With r2SCAN+U+rVV10, we obtain for NbVCl6 (P-31m) a Debye velocity v$_D$ of 1.87 km s⁻¹, a longitudinal sound velocity along the fastest direction of 4.92 km s⁻¹, a speed of the slowest acoustic mode in its slowest direction of 1.30 km s⁻¹, a characteristic acoustic impedance of the polycrystalline material of 9.3 MRayl and a Cahill's glass limit of the phonon thermal conductivity at 300 K of 0.43 W m-1 K-1.